First-principles data

CaNaP in F-43m; HSE06; theoretical band gap 2.58 eV
CeIn2Pt in Cmcm; r2SCAN; theoretical band gap 0.00 eV
O9Rb2 in C2; r2SCAN; volume 17.8 Å³/atom
C3Nb2 in I-43d; r2SCAN; net moment 0.00 μB/atom
Na6O8S2 in R3m; HSE06; theoretical least direct gap 5.06 eV
CrMnO3 in P-1; r2SCAN+rVV10; energy of formation -2.29 eV/atom
SrAgP in P-6m2; r2SCAN; density 5.31 g/cm³; energy above competing phases 45 meV/atom; cohesive energy 3.53 eV/atom; states at Fermi level 0.10 per eV per atom
LiVSi2O6 in P21/c; r2SCAN+U; bulk modulus 103 GPa
BiBr3 in P42/m; r2SCAN+D4; density 6.04 g/cm³; energy above competing phases 147 meV/atom; vs experiment: BiBr3 (P21/c): density 5.6 g/cm³ (printed as specific gravity)
Cl3CrRb in I4/mcm; r2SCAN+U; volume 25.5 Å³/atom
GeK2MgS4 in I-42m; r2SCAN+rVV10; net moment 0.00 μB/atom
tetragonal PbTiO3 in P4mm; r2SCAN; density 7.60 g/cm³; energy above competing phases -27 meV/atom; cohesive energy 5.75 eV/atom; vs experiment: density 7.9 g/cm³ (single crystal)
F3RhTl in Pm-3m; r2SCAN; energy of formation -1.62 eV/atom
Be4GaRh in F-43m; PBE; net moment 0.00 μB/atom
BeSiO3 in Pbcm; HSE06; theoretical least direct gap 7.74 eV; density 2.68 g/cm³; energy above competing phases 22 meV/atom
MoSi2P4 in P63/mmc; r2SCAN; net moment 0.00 μB/atom